At the PBEsol level, CsYIn2I6 (R3) shows a compression modulus of 11 GPa. According to PBEsol, Y₂RuFeZn (Imm2) has a compression modulus of 99 GPa.